First-principles data

low-density non-crystalline InGaZnO₄ (mass density 5.53 g/cm³), O atom (bonded to 1 Ga and 3 Zn; 3.04 Å from the defect) at interstitial H (charge +1; as a hydroxyl; nearest metals Zn at 2.4 Å, Zn at 2.5 Å, Zn at 2.7 Å, In at 3.1 Å and Ga at 3.4 Å) by HSE06 on r²SCAN geometries (remark: such values missed their lab check; a learned potential made the glass; includes a lasting rearrangement of the glass) -> C_Q(¹⁷O) 1.79 MHz